* dissociation of adsorbed MoF2 into adsorbed MoF and F on N-precovered Mo(110) (8.0 N atoms per nm²), cell cross-section 1.12 nm^2: optB88-vdW//rev-vdW-DF2 (remark: the same calculation in rev-vdW-DF2 missed its lab check on clean surfaces' barriers; the surface itself rearranges; only an estimate, as no saddle converged) activation barrier from the adsorbed reactant 0.27 eV, reverse activation barrier from the separately adsorbed products 0.00 eV, energy of the transition state less that on the clean surface, both relative to the gas -0.66 eV
* CH3CH* dissociation into CH3* and CH* on the Al/Rh-terminated RhAl(110) surface: r²SCAN+rVV10//rev-vdW-DF2 (remark: the same calculation in rev-vdW-DF2 missed its lab check) activation barrier from the adsorbed reactant 1.43 eV